DFT results

C2 Li1 Lu1 O6 (#148), Ba(Lu) center, substitution level 1/4 | r2SCAN+rVV10 | net spin magnetization integrated over the cell: 1 μB | highest spin moment of any atom: 0.043 μB
As1 In3 Sb2 (#36) | OFR2 (remark: doubtful: it includes the strain energy of another functional's geometry) | formation enthalpy: -0.06 eV per atom